Ge₂SiC in P4̄m2, tetragonal, (001) plane strained biaxially by +1.5%
functional: DFT-PBEsol
C33: 187.3 GPa
C44: 93.22 GPa
ΔE vs. the undeformed cell: 4.510 meV/atom
average in-plane normal stress (+ tensile, − compressive): 2.935 GPa
Poisson's ratio (Voigt–Reuss–Hill average): 0.210
polycrystalline longitudinal sound velocity: 6.561 km s⁻¹

Nb3Rh in Pm-3n
functional: DFT-r2SCAN
room-temperature resistivity: 31.3 μΩ-cm

In₃BP₄ in P4̄3m, cubic
functional: DFT-PBEsol
atomic volume: 21.1 Å3/atom

CsK2P in Fm-3m
functional: DFT-PBEsol
lowest optical phonon frequency at Γ (imaginary shown as negative): 67.96 1/cm
birefringence n∥ − n⊥ relative to the optic axis: 0.000